Q: What does r2SCAN give for Sr₂BrCl₃ in P-4m2?
A: The bulk modulus is 36 GPa.

Q: What does PBEsol give for SrMg₂O₃ in Immm?
A: The volume is 12.2 Å³/atom.

Q: What does rVV10 give for Fe₂BiNbO₆ in R3?
A: The net magnetic moment is 0.80 μB/atom.

Q: What does PBEsol give for KN₃ in R-3m?
A: The calculated band gap is 4.31 eV.

Q: What does WC give for HfGeN2O in I4mm (on the lattice of HfZrN2O)?
A: The density of states within about 0.2 eV of the Fermi level is 0.072 states/eV per atom.

Q: What does PET-OMAD-S+D3(BJ) (machine-learned potential) give for AlGa₄N₅ in I4/m?
A: The volume is 9.0 Å³/atom.

Q: What does HSE06 give for YAuOSe in P4/nmm?
A: The density is 8.687 g/cm³, the mean distance to the nearest neighbour is 2.521 Å, the lattice constant a is 3.926 Å, the lattice constant c is 9.446 Å and the mean distance from the Au site to its 8 nearest neighbours is 2.796 Å.

Task: estimate the r2SCAN result for Y2NO in R-3m.
Answer: density of states within about 0.2 eV of the Fermi level 0.245 states/eV per atom, mean Fermi velocity 8.035 10⁵ m/s, Drude plasma energy (mean over directions) 5.842 eV, Drude plasma energy (in the basal plane) 6.038 eV, Drude plasma energy (along c) 5.428 eV and resistivity times mean free path, ρλ (mean over directions) 12.81 10⁻¹⁶ Ω m²

Task: estimate the vdW-DF2 result for Ir₅Pt in Cmmm.
Answer: density of states within about 0.2 eV of the Fermi level 1.294 states/eV per atom

Q: What does optB88-vdW give for NaSrSb in F-43m?
A: The mean electron effective mass is 0.18 m_e.

Q: What does r2SCANh+SOC give for BaSrLuBiO6 in F-43m?
A: The volume is 15.1 Å³/atom.

Task: estimate the vdW-DF2 result for Ba₂Sr₂Ti₂Te₇Se in P1.
Answer: calculated band gap 1.04 eV